Calculated properties

Task: estimate the r2SCAN ΔSCF on r2SCAN+rVV10 geometries result for a surface Rh atom (bonded to 9 Rh, and to C and Cr of the adsorbate; level with the adsorbate-free surface's top heavy atom; one of 3 alike) beside reacted Cr(CO)6 (split into C4CrO4 (on Rh) and 2 × CO (on Rh)) on clean Rh(111) (at a coverage of 1.01/nm²) (remark: its lab check passed, but had no case like this; other products may be lower).
Answer: E_B(Rh 3d5/2) (E_F = 0, calibrated to one experimental line) 307.26 eV, ΔBE(Rh 3d5/2) vs. the substrate peak 0.04 eV, Rh 3d5/2 core-level shift excluding final-state screening, relative to the same line of the substrate -0.16 eV and ΔBE_final(Rh 3d5/2) vs. substrate peak 0.20 eV